First-principles data

At the PBEsol+SOC level, Fe2PtNiN (P4/mmm) (external pressure of 10 GPa) shows a magnetic moment of 1.20 μB/atom.